Formula	Space group	System	Functional	Remark	Binding energy of the lowest-energy configuration found (positive = attractive) [eV]
Mo (molybdenum)	Im-3m	B_i-C_i defect pair, supercell with 108 lattice sites	PBEsol on rescaled r2SCAN geometries	not checked against measurements; the interaction reaches far, so further shells and periodic images may matter	0.417
Rh (metallic rhodium)	Fm-3m	defect pair of interstitial oxygen and off-center fluorine substituting for rhodium, supercell with 108 lattice sites	PBEsol on rescaled r2SCAN geometries	not checked against measurements; may include binding to the vacancy beside F; the interaction reaches far, so further shells and periodic images may matter	1.349